1. Fe2Pd8Sb [C2/m], (100) surface, 6.7 Å film: HSE06 hybrid DFT (remark: doubtful: it includes the strain energy of another functional's geometry) surface energy 1.62 J/m²
2. RuIr [Pmma, No. 51], (001)-oriented surface, 18.8 Å slab: HSE06 hybrid DFT (remark: doubtful: it includes the strain energy of another functional's geometry) surface energy 3.08 J/m²
3. Ba2Pd6SiAs [R-3m, No. 166], (11-20)-oriented surface, 10.0 Å slab: DFT (PBEsol) surface energy 0.97 J/m²
4. Pd4Te [P-421c], (001) surface, 5.7 Å film: rVV10 (remark: doubtful: it includes the strain energy of another functional's geometry) surface energy 1.18 J/m²
5. Ir2Pt [Cmcm], (010) surface, 11.6 Å film: HSE12s (remark: doubtful: it includes the strain energy of another functional's geometry) surface energy 2.45 J/m²
6. Ti2Rh3Cu [P-3m1, No. 164], (10-10)-oriented surface, 3.7 Å slab: HSE06 hybrid DFT (remark: doubtful: it includes the strain energy of another functional's geometry) surface energy 2.40 J/m²
7. In4Sn5 [C2/m], (010) surface, 7.2 Å film: r2SCAN+SOC (remark: doubtful: it includes the strain energy of another functional's geometry) surface energy 0.31 J/m²
8. Ti3MoC4 [R-3m, No. 166], (11-20)-oriented surface, 6.1 Å slab: r2SCAN+rVV10 surface energy 3.73 J/m²
9. Mn2FeB2 [P4/mbm], (101) surface, 6.4 Å film: r2SCAN meta-GGA (remark: doubtful) surface energy 3.02 J/m²
10. W3Ag [Immm, No. 71], (010)-oriented surface, 8.8 Å slab: optB88-vdW (remark: doubtful: it includes the strain energy of another functional's geometry) surface energy 2.51 J/m²
11. BaCu2Si [Pmmn], (100) surface, 6.2 Å film: DFT (PBEsol) surface energy 0.99 J/m²
12. Ir5RhAl6 [Cmmm, No. 65], (010)-oriented surface, 6.3 Å slab: r2SCAN meta-GGA surface energy 2.14 J/m²
13. SrRhAs [P6_3/mmc, No. 194], (11-20)-oriented surface, 8.3 Å slab: r2SCAN+SOC (remark: doubtful: it includes the strain energy of another functional's geometry) surface energy 0.97 J/m²
14. NaLi2Sb [Fm-3m, No. 225], (110)-oriented surface, 7.2 Å slab: r2SCAN+rVV10 (remark: doubtful: it includes the strain energy of another functional's geometry) surface energy 0.68 J/m²
15. Ir2Co [I4/mmm, No. 139], (001)-oriented surface, 10.9 Å slab: r2SCAN meta-GGA surface energy 2.87 J/m²
16. Mg3YZn3 [P6_3/m, No. 176], (0001)-oriented surface, 6.8 Å slab: DFT (PBEsol) surface energy 1.03 J/m²